DFT results

According to r2SCAN+rVV10, a (110)-oriented surface of monoclinic Ag2 Hg1 S3 Sn1 Te1 in Cm, No. 8 has a surface energy of 0.41 J m-2.
According to a learned potential, at 300 K with vibrations, on a structure that the potential relaxed and DFT didn't, cubic Au7 Pt1 in Fm$\bar{3}$m, No. 225 has a finite-temperature volume V at 300 K (MLIP, vibrations included) of 16.68 Å³/atom.
According to DFT (r2SCAN), Zr3PbN in Cmcm has a G-modulus of 51 GPa and a Young's modulus E of 135 GPa.
At the DFT (r2SCAN) level, a (01$\bar{1}$1)-oriented surface of trigonal Ga2 H2 La1 in P$\bar{3}$m1, No. 164 shows a work function φ of 3.76 eV.
At the AMSET, without screening, in r2SCAN with spin-orbit coupling level, orthorhombic In1 Na1 Sn2 in P2$_1$2$_1$2$_1$, No. 19 (temperature: 300, carriers: holes, doping: 19) shows a p-type Seebeck coefficient S (10¹⁹ cm⁻³, 300 K, AMSET) of 307 μV/K.
According to DFT (r2SCAN), monoclinic Mg2 O9 V4 in C2/c, No. 15 has a largest atom-resolved magnetic moment of 1.19 μ_B, a magnetization of 0.47 T and a min(E$_{non}$-FM) − E$_{FM}$ of 16 meV per magnetic atom.
At the DFT (r2SCAN) level, a (013)-oriented surface of orthorhombic B4 Mn2 Mo1 in Immm, No. 71 shows a surface energy of 2.35 J m-2.
At the r2SCAN+rVV10 level, trigonal Ca2 In2 S5 in P$\bar{3}$m1, No. 164 shows a formation enthalpy of -1.49 eV/atom.